DFT results

Task: estimate the LDA result for ZnLi2SiS4 (space group #82) (remark: doubtful: it includes the strain energy of another functional's geometry).
Answer: formation energy -1.12 eV per atom